monoclinic ZrO2 (P21/c), interstitial N, charge -2, spin 1/2, about C1 symmetry, nucleus: Zr with 7 O at 2.08 to 2.40 Å and 1 N at 2.12 Å, 2.12 Å from the atom with the most spin / PBEsol on HSE06 geometries (remark: this charge is never the stable one) / quadrupole coupling eQVzz/h of ⁹¹Zr 31.2 MHz / net spin on the atom (in its Voronoi cell) -0.015 electrons